Simulation summary

r2SCAN+rVV10 run on SiO2(101) (α-cristobalite, 4.9 single silanols/nm²), band of the symmetric C-H stretch of CH3 bonded to N (6 modes per cell) at the reacting site after the step Zn-O-H* + Hf(NMe2)4 → Zn-O-Hf(NMe2)3* + HNMe2 (earlier: ZnMe2 binds at O-H and loses Me as CH4, then H2O replaces the grafted group's Me with OH, releasing CH4), 1.6 nm² cell (remark: such values missed their lab check in r2SCAN+rVV10; the product may have lower forms) finished: harmonic frequency ω of the band's lowest-frequency mode = 2929 1/cm, highest harmonic normal-mode frequency within the band = 2964 1/cm, harmonic IR band position for out-of-plane polarization = 2942 1/cm, harmonic frequency for in-plane polarization = 2947 1/cm
HSE06-D3(BJ)//r2SCAN+rVV10 run on bare zinc-blende ZnS(110), etch step CH3F(g) → CH3 (on 1 S) + F (on 1 Zn) (CH3F breaking its C-F bond), 1.22 nm² cell (remark: not checked against measurements) finished: forward activation barrier starting from the adsorbed reactant = 1.29 eV, ETS − E_separated reactants = 0.88 eV, backward reaction barrier = 1.21 eV, overall barrier (largest rise from any state to a later one) = 1.29 eV
PBEsol on r2SCAN+rVV10 geometries run on slab model of the monoclinic ZrO2 (-111) surface (P21/c, free-standing, 6 cation layers), with 2 H2O taken up on each face, doped with 1 Ge for Zr per 44 Å² cell, dopants in the second cation layer (remark: not checked against measurements) finished: ΔE_sol(Ge) (rutile GeO2 in, monoclinic ZrO2 out) = 0.882 eV per Ge
r2SCAN+rVV10 run on short-circuited CoSi2/o-Hf0.5Zr0.5O2/CoSi2 heterostructure (polar Pca2_1 phase, Si-terminated electrodes, all layers (001)-oriented), 8 cation planes thick, ordered alloy, fluorite-type CoSi2 strained to fit the film, abrupt single-domain model, polarization counted from cubic fluorite, with 1/2 F added for each outermost cation at its top interface, polarized away from the top interface, planes counted from the interface that the polarization points away from (remark: not checked against measurements; the electrode is strained by up to 5.1%; an electrode reconstructed) finished: N(EF) in cation plane 1 = 0.016 per eV per cation, N(EF) in cation plane 2 = 0.00063 per eV per cation, N(EF) in cation plane 3 = 4.7e-05 per eV per cation, N(EF) in cation plane 4 = 5.7e-06 per eV per cation, N(EF) in cation plane 5 = 3e-05 per eV per cation, N(EF) in cation plane 6 = 0.00042 per eV per cation